First-principles data

r2SCAN+rVV10 predicts that the reaction La-O + HF → La-F + H-O of one molecule with one La-O bond in non-crystalline LaAlO₃ (at one 2.53 Å bond picked for a low transition state, with the attacked La bonded to 6 O, and the leaving O to 1 Al and 3 La at angles of 96°, 98° and 174° to the bond, in the product) (remark: a learned potential made the glass; other bonds change too; the molecule falls apart with no barrier; the attacked bond doesn't fully break) has a net Bader charge of the lanthanum atom under attack of 2.16 e, a q_Bader(leaving O) of -1.47 e, a partial charge (Bader) on the molecule's F of -0.83 e and a Bader charge on the transferred H atom of 0.65 e.

r2SCAN gives C_{Si}–Oᵢ in silicon-I (charge 0, Cs symmetry, local vibrational mode: the 4th highest of 5) an ω_harm of 614 cm^-1, a harmonic wavenumber after ¹⁶O → ¹⁸O isotopic substitution of the defect's oxygen of 613 cm^-1 and a harmonic vibrational wavenumber after ¹²C → ¹³C isotopic substitution of the defect's C of 605 cm^-1.

r2SCAN-D4//PBE0-D3(BJ) predicts that the gas-phase reaction Hf(NMe2)3(NiPr2) → Hf(NHiPr)(NMe2)3 + propene (remark: not checked against measurements) has a ΔH_rxn at 298 K of 69.7 kJ mol⁻¹.

r2SCAN+rVV10 gives one K atom on free-standing graphene with a six-atom hole (one ring) whose 6 rim atoms each carry one H (remark: not checked against measurements) an activation energy for penetration of the sheet from the site where it lands of 1.89 eV.